1. WC-type niobium nitride, shear strain of +4.5% between the [112̄0] and [11̄00] directions: HSE06 near-Fermi-level density of states (DOS, window half-width ≈ 0.2 eV) 0.033 states/eV per atom, strain energy 15.00 meV per atom, stress in shear 10.17 GPa
2. MAX-phase V₂GaC, -1.5% isotropic strain within the (0001) plane: PBEsol near-Fermi-level density of states (DOS, window half-width ≈ 0.2 eV) 0.557 states/eV per atom, strain energy 5.673 meV per atom, average in-plane normal stress (+ tensile, − compressive) -5.396 GPa
3. tantalum phosphide (R3m): PBEsol near-Fermi-level density of states (DOS, window half-width ≈ 0.2 eV) 0.474 states/eV per atom, average band velocity magnitude at EF 3.841 10⁵ m/s, ħω_p (directional average) 4.040 eV, ab-plane unscreened plasma frequency 4.515 eV, intraband plasma frequency ωp (E ∥ c) 2.862 eV, ρ0λ averaged over transport directions 14.64 10⁻¹⁶ Ω m²
4. CoB2 (Pmmn): HSE06 near-Fermi-level density of states (DOS, window half-width ≈ 0.2 eV) 0.427 states/eV per atom